Computed values

We ran vdW-DF3-opt1 on Ti2VAu (P42/mmc) and found that its mean atomic volume is 15.3 Å³ per atom.

We ran HSE on UNi2In (Fm-3m) (+1.2% biaxial strain in the (001) plane) (remark: doubtful: the cells may be in different spin or electronic states, so their differences needn't come from the stated change) and found that its mean atomic volume is 17.1 Å³ per atom.

When Zr3C2 (P4/mbm) is calculated with r²SCAN, the mean atomic volume is 13.6 Å³ per atom.

We ran GGA-PBEsol on Zr4Mo4SiGe3 (Pm) and found that its mean atomic volume is 16.9 Å³ per atom.